Computed values

Compound	Symmetry	System	Functional	Remark	Result
F-substituted Al(111) (one host atom replaced in the top layer)	-	relaxed F position: off-site	rev-vdW-DF2	-	z(F) − z(top atoms of clean surface) 1.04 Å; F off-centering distance 2.20 Å; closest fluorine–aluminum contact distance 1.87 Å; net Bader charge of F -0.98 e; maximum host-atom displacement 0.18 Å
regular In–O bond near the a-SiO2/a-InGaZnO4 interface (model 2)	-	0.2 Å into the amorphous SiO2 from interface 2, total charge 0, reaction: In-O + H2O → In-OH + H-O	RPBE	one path at one site in one model; the bonds that change differ from those named; not checked against measurements	ETS − EFS 0.37 eV
ScAuAl	P-62c, hexagonal	cell and coordinates from the r²SCAN meta-GGA	r²SCAN + Boltzmann transport with a constant relaxation time	this method missed its lab check on Hall coefficients for a constant mean free path; so anisotropic that a polycrystal's value can lie far from the mean	ordinary Hall coefficient R0 at 295 K in a weak field parallel to a (negative for electron-like carriers) 2.67 ×10⁻¹⁰ m³/C; RH (ordinary, B → 0, B ∥ c, T = 295 K, negative if electron-like) 43.3 ×10⁻¹⁰ m³/C; ordinary ⟨RH⟩ (295 K, B → 0, orientation average) 16.2 ×10⁻¹⁰ m³/C
Si-I	-	Zn-vacancy complex, charge -2, spin 1, about C3v symmetry, nucleus: Si with 3 Si at 2.33 to 2.36 Å and 1 Zn at 2.38 Å, 4.33 Å from the atom with the most spin, mean of 3 alike	HSE	-	spin density integrated over the atom's Voronoi cell 0.027 electrons; PAW-sphere s spin population of the atom 0.003 electrons; p-projected spin magnetization within the atom's PAW sphere 0.012 electrons
β-Ga2O3	C2/m, monoclinic	Hg substitutional on Ga, Ga site type: 6 × O at mean 2.00 Å, spin polarization 2 μB at q = +1 and 1 μB at q = 0	HISS	the host also self-traps holes; such values missed their lab check	free-to-bound emission linewidth at 0 K (hole capture in charge state 0) 0.48 eV
gaseous AlH3⁻	-	doublet, anion of: aluminium trihydride	ωB97X-D3(BJ)	-	harmonic wave number ν̃ of vibration 1 of 6 in order of increasing energy 633 cm-1; harmonic wave number ν̃ of vibration 2 of 6 in order of increasing energy 765 cm-1; harmonic wave number ν̃ of vibration 3 of 6 in order of increasing energy 765 cm-1; harmonic wave number ν̃ of vibration 4 of 6 in order of increasing energy 1694 cm-1; harmonic wave number ν̃ of vibration 5 of 6 in order of increasing energy 1694 cm-1; harmonic wave number ν̃ of vibration 6 of 6 in order of increasing energy 1713 cm-1
β-Si3N4(0001) surface with 6.0 NH2 and 6.0 NH groups per nm²	-	etch step (*N)2(*NH)Si(NH2) + FNO(g) → (*N)2(*NH)SiF + NH2(NO)(g) (FNO replacing NH2), 1.50 nm² supercell	r²SCAN+rVV10	-	d(Si–F) of the new bond in the product 1.61 Å
the reaction CH3C(C)CHC(C)CH3* → CH3C(C)CHCCH3* + C* on Ru(0001)	-	-	optB88-vdW//rev-vdW-DF2	not checked against measurements	reaction energy E_rxn, non-interacting separate adsorbates 0.56 eV
the gas-phase reaction SiCl(CH3)3 + Si(OH)(OSiH3)3 → Si(OH)(CH3)3 + SiCl(OSiH3)3	-	second reactant: a molecular model of a lone silanol; surface modeled: silica	ωB97X-D3(BJ)	-	molar reaction entropy ΔrS at T = 298 K and p = 1 bar 13.6 J/(mol K); ZPE contribution to the enthalpy of reaction -1.6 kJ/mol
the second transition state in the aqueous cleavage of the Si-N bond of Si(SiH3)(NH2)2-NHSiH3 (a cluster model of silicon-rich nitride) by HF2⁻	-	3 further explicit waters, etchant at 1 mol/L, associative path; at this point: Si-F forms	B3LYP-D4/C-PCM	-	Si-N bond distance (bond to the leaving group) 1.780 Å; imag. freq. (abs. value) 127 cm-1; length of the partially formed Si-F bond 2.219 Å; angle of the bond being formed to the leaving-group bond 175 deg
clean Co(0001) surface	-	reaction C6H17N2Si* + H2 → SiMe2(NMe2)2 + H* at a full inhibitor layer of bis(dimethylamino)dimethylsilane (bound by SiMe2(NMe2)2 → SiC6H17N2* + ½ H2; 0.7 per nm²), 1.47 nm² supercell, gas pressure 10 Pa	transition-state theory on rev-vdW-DF2//r²SCAN+rVV10	r2SCAN+rVV10 missed its lab check on layers' densities and losses	Arrhenius desorption energy E_des of the gaseous product, T = 250 °C 1.11 eV; 250 °C desorption rate constant of the gaseous product, as log10(k/s⁻¹) 9.8
bare W(110)	-	reaction Ru(EtCp)2 → C14H17Ru* + H* (by C-H scission; Ru(EtCp)2 = bis(ethylcyclopentadienyl)ruthenium) at a full inhibitor layer of butanal (bound by butanal → C4H7O* + ½ H2; 4.0 per nm²), 1.48 nm² cell, gas at 10 Pa	transition-state theory on optB88-vdW//r²SCAN+rVV10	not checked against measurements; assumes that the H is carried off; with estimated vibrations	lg(r_net / s⁻¹) per site, competing pathways excluded, T = 150 °C -16.5; lg(r_net / s⁻¹) per site, competing pathways excluded, T = 250 °C -13.7; lg(r_net / s⁻¹) per site, competing pathways excluded, T = 350 °C -11.8
an antiparallel bilayer of HfSe2 on ZrSe2 sliding from AbC AcB to AbC BaC stacking	-	sites lettered from the bottom, anions in capitals, strained to a common lattice	r²SCAN+rVV10	not checked against measurements	lattice parameter 3.769 Å; biaxial strain Δa/a0 of the ZrSe2 sheet -0.59 %; biaxial strain Δa/a0 of the HfSe2 sheet 0.55 %; change in the electrostatic potential step (top vacuum minus bottom vacuum) -125.6 mV; 2D switchable OOP polarization (half the absolute change in dipole moment per area) 0.556 pC/m; interlayer binding energy (in AbC AcB stacking) 16.61 meV/Å²
low-density a-InGaZnO4 model with ρ = 5.53 g·cm⁻³	-	In atom (bonded to 5 O; 3.08 Å from the defect) at an O vacancy (charge +2; the missing O was bonded to 3 In and 1 Ga; nearest metals Ga at 2.1 Å, In at 2.4 Å, In at 2.4 Å, In at 2.6 Å and In at 3.1 Å)	HSE06 on r²SCAN geometries	such values missed their lab check, which had only other elements; a learned potential made the glass	¹¹⁵In quadrupole coupling C_Q (eQV_zz/h) -230 MHz
an isolated pair of neutral P and As atoms	-	lowest electronic state found, head-on collision, by centre-of-mass energy	scalar-relativistic LDA	not checked against measurements	distance of closest approach at 1 eV 1.535 Å; distance of closest approach at 3 eV 1.491 Å; distance of closest approach at 10 eV 1.382 Å; distance of closest approach at 30 eV 1.207 Å; distance of closest approach at 100 eV 0.943 Å; distance of closest approach at 300 eV 0.709 Å
SrSnO3 crystallized in a perovskite lattice	-	Pnma phase, (111) film biaxially strained by 0%	r²SCAN+rVV10	not checked against measurements	Sn-site ECoN 6; largest deviation of Sn from its ideal lattice site 0.00 Å; largest deviation of O from its ideal lattice site 0.40 Å
amorphous SiO2 with 4.1×10¹⁴ OH/cm²	-	reaction OH* + OctPO3H2 → C8H18O3P* + H2O (OctPO3H2 = octylphosphonic acid), 2.90 nm² supercell, gas pressure 10 Pa	transition-state theory on r²SCAN+rVV10	this method missed its lab check on sticking probabilities; one patch of a glass that a learned potential made; the slab has a lower form; with estimated vibrations	Arrhenius parameter Ea for the rate constant from the adsorbed state at 250 °C 0.87 eV; log10 of the forward prefactor in s⁻¹ at 250 °C, with the adsorbed state as the initial state 11.8; log10(k/s⁻¹) from the adsorbed state at 250 °C 3.3; log10 of the reverse rate constant in s⁻¹ at 250 °C 6.8; log10 of the reaction probability at 250 °C -1.5
unsupported (110) nanosheet comprising 2 cationic layers of t-HfO2 (P42/nmc)	-	top and bottom surfaces each with 2 H2O added per 26 Å², Miller indices of the 3.6 × 3.6 × 5.2 Å cell	PBEsol on r²SCAN+rVV10 geometries	the same calculation in r2SCAN+rVV10 missed its lab check	specific surface energy (mean of both faces, relative to the crystal and free H2O at 0 K) -0.31 J/m²
bare Mo(110)	-	reaction Mo(CO)6 → Mo(CO)5* + CO* at a full inhibitor layer of trimethylamine (bound by NMe3 → C3H8N* + ½ H2; 3.3 per nm²), less one molecule per cell,, 1.54 nm² cell, gas at 10 Pa	transition-state theory on r²SCAN+rVV10	not checked against measurements; from a constrained structure, not a true saddle; the inhibitors move aside, over an unknown barrier; with estimated vibrations	lg(r_net / s⁻¹) per site, competing pathways excluded, T = 150 °C 4.2; lg(r_net / s⁻¹) per site, competing pathways excluded, T = 250 °C 4.2; lg(r_net / s⁻¹) per site, competing pathways excluded, T = 350 °C 4.1
SiCl2(CH3)2* → SiCl(CH3)2* + Cl* on Cu(111)	-	-	r²SCAN+rVV10//rev-vdW-DF2	not checked against measurements	reaction energy E_rxn, non-interacting separate adsorbates -0.67 eV
the gas-phase dissociation CoOF⁻ → CoO + F⁻	-	-	ωB97M-V//ωB97X-D3(BJ)	not checked against measurements	dissociation energy (T = 0 K) 4.36 eV
YRhSi	Pnma, orthorhombic	b is the shortest and c the longest lattice vector	r²SCAN	-	lattice constant a 6.897 Å; unit-cell parameter b 4.230 Å; cell parameter along the c axis 7.398 Å
glassy TiSi2O6	-	reaction Ti-O + H2O → Ti-OH + H-O of one molecule with one Ti-O bond, one scissile bond of 1.75 Å selected for a low-lying transition state, with 4 O around the target Ti and 2 Ti around the leaving O, whose other bond is at 99° to it	r²SCAN on r²SCAN+rVV10 geometries	barely checked against measurements; a learned potential made the glass; other bonds change too; probably about 0.2 eV too low, to judge by coupled cluster on molecules; the search is unsure in glasses with a metal; the attacked bond doesn't fully break	activation energy Ea from the lowest-energy pre-reaction state at the bond 0.99 eV
diffusion of the interstitial O along the coincidence interface of Al3Sc(111) with Ta-terminated WC-type TaN(0001)	-	lattices matched 1:4 by surface cells, in-plane rotation 0°, TaN lattice strained to fit by -1.6% and -1.6%	GGA-PBEsol	the same calculation in r2SCAN missed its lab check; an idealized interface	defect formation energy at the boundary minus that of the same defect in bulk Al3Sc -0.18 eV
bare Ge(111)-(2×2) with adatoms and rest atoms, with adsorbed TiCl4	-	molecular adsorption, coverage 0.60 nm⁻²	HSE06-D3//r²SCAN+rVV10	the same calculation in r2SCAN+rVV10 missed its lab check; at best metastable, as a reacted form is lower in r2SCAN+rVV10	E_ads (negative for stable adsorption) -1.09 eV
a shorted capacitor of wurtzite AlN (0001) between O-ended IrO2(100) electrodes	-	8 cation planes thick, rutile IrO2 strained to fit the film, single domain	r²SCAN+rVV10	not checked against measurements; an electrode reconstructed; an interface reacted	out-of-plane electric field Ez inside the film (negative if antiparallel to P) -1.7 MV/cm
α-Al2O3 (surface orientation (0001), no adsorbates)	-	ordered monolayer of the carboxylic acid C13H23F3O2 (R-COOH → RCOO* + H*, R = 12,12,12-trifluorododecyl, H* on a surface anion), molecules packed at 2.56 per nm², 1 to a cell	rev-vdW-DF2	not checked against measurements	per-molecule reaction energy ΔEr (from the uncoated surface and gaseous reactant, ΔEr < 0 favorable) -3.09 eV; monolayer formation energy per unit area from the uncoated surface and the gas (negative if favourable) -7.9 eV/nm²
α-phase AlF3(11-20)	-	reaction Al* + 3 F* + CO(g) → Al vacancy + AlF3(CO)(g) at a top Al atom (originally bonded to 5 F), 1.39 nm² supercell	HSE06-D3(BJ)//r²SCAN+rVV10	not checked against measurements	overall reaction energy per atom removed 3.22 eV
AlN(10-10) with one OH adsorbed at each top-layer Al site and one H at each top-layer N site	-	surface Al atom (bonded to O and 3 N; 1.6 Å below the surface's top heavy atom; one of 6 alike)	r²SCAN ΔSCF on r²SCAN+rVV10 geometries	its lab check passed, but had no case like this; the surface is metastable, as it has a lower form	Al 2p3/2 binding energy shift relative to the substrate peak 0.15 eV; ΔBE_initial(Al 2p3/2) vs. substrate peak -0.28 eV; Al 2p3/2 final-state shift vs. the substrate line 0.43 eV
second intermediate in the aqueous cleavage of the Ge-H bond of GeH(GeH3)F-H (a cluster model of germanium) by OH⁻	-	3 further explicit waters, etchant at 1 mol/L, associative path; at this point: with the bond broken and a new group on the center	B3LYP-D4/C-PCM	-	Ge-H bond distance (bond to the leaving group) 3.420 Å; d(Ge–O) of the new bond 1.784 Å; angle between the newly bound group and the leaving group at the reaction center 40 deg
gas-phase protolysis CoCp2 + HCl → CoCpCl + CpH	-	-	ωB97X-D3(BJ)	-	entropy of activation at 298 K and 1 bar (doublet pathway, from separated reactants) -143.3 J/(mol K); ΔZPE‡ (doublet, relative to separated reactants) 16.4 kJ/mol
NiAl	Pm-3m, cubic	compressive loading in the [100] direction, uniaxial stress state	r²SCAN	past the first instability in r2SCAN	strain energy at 24% compressive strain 857.8 meV/atom; strain energy at 26% compressive strain 1120.7 meV/atom; strain energy at 28% compressive strain 1439.6 meV/atom; strain energy at 30% compressive strain 1820.8 meV/atom